Calculated properties

Crystal, Space group, Theory, Bulk modulus [GPa]
Ga3InO8Zn2, R-3m, PBEsol, 173